Relaxed structures from a DFT study of a free-standing 1.62 nm thick (10-10) film of NbSi2 (P6222); 23 atomic layers, both faces Si-terminated and cut 0.66 Å above the next Si layer

They can include metastable forms, forms that only their symmetry keeps from distorting, and reference structures, such as a clean host or a free molecule. Many lattices were held, and may come from another functional.

A film (11 Nb and 24 Si atoms), relaxed in PBEsol:
35
Lattice="4.8062 0 0 0 6.5891 0 0 0 30.3" pbc="T T F"
Si 3.73 3.066 7.831
Si 1.076 5.72 7.831
Si 2.403 1.098 8.325
Nb 1.236 3.318 8.946
Nb 3.57 5.468 8.946
Si 0 1.098 9.657
Si 3.671 3.289 10.381
Si 1.135 5.496 10.381
Nb 2.403 1.098 11.047
Si 1.154 3.282 11.651
Si 3.652 5.503 11.651
Si 0 1.098 12.341
Nb 3.609 3.306 13.083
Nb 1.198 5.48 13.083
Si 2.403 1.098 13.822
Si 1.254 3.291 14.495
Si 3.552 5.494 14.495
Nb 0 1.098 15.15
Si 3.552 3.291 15.805
Si 1.254 5.494 15.805
Si 2.403 1.098 16.478
Nb 1.198 3.306 17.217
Nb 3.609 5.48 17.217
Si 0 1.098 17.959
Si 3.652 3.282 18.649
Si 1.154 5.503 18.649
Nb 2.403 1.098 19.253
Si 1.135 3.289 19.919
Si 3.671 5.496 19.919
Si 0 1.098 20.643
Nb 3.57 3.318 21.354
Nb 1.236 5.468 21.354
Si 2.403 1.098 21.975
Si 1.076 3.066 22.469
Si 3.73 5.72 22.469

A film (11 Nb and 24 Si atoms), relaxed in r2SCAN:
35
Lattice="4.8062 0 0 0 6.5891 0 0 0 30.3" pbc="T T F"
Si 3.723 3.041 7.791
Si 1.083 5.745 7.791
Si 2.403 1.098 8.296
Nb 1.231 3.322 8.908
Nb 3.575 5.464 8.908
Si 0 1.098 9.628
Si 3.671 3.286 10.347
Si 1.135 5.499 10.347
Nb 2.403 1.098 11.028
Si 1.142 3.283 11.621
Si 3.664 5.503 11.621
Si 0 1.098 12.321
Nb 3.606 3.309 13.068
Nb 1.201 5.477 13.068
Si 2.403 1.098 13.824
Si 1.261 3.291 14.499
Si 3.545 5.495 14.499
Nb 0 1.098 15.15
Si 3.545 3.291 15.801
Si 1.261 5.495 15.801
Si 2.403 1.098 16.476
Nb 1.201 3.309 17.232
Nb 3.606 5.477 17.232
Si 0 1.098 17.979
Si 3.664 3.283 18.679
Si 1.142 5.503 18.679
Nb 2.403 1.098 19.272
Si 1.135 3.286 19.953
Si 3.671 5.499 19.953
Si 0 1.098 20.672
Nb 3.575 3.322 21.392
Nb 1.231 5.464 21.392
Si 2.403 1.098 22.004
Si 1.083 3.041 22.509
Si 3.723 5.745 22.509
